Calculated properties

At the r²SCAN+rVV10 level, In4Se2Te (Pnnm) (metal: Ag) shows a lower limit of the electrochemical stability window vs. Ag of 0.16 V and a first-step Ag uptake capacity of 13 mAh/g.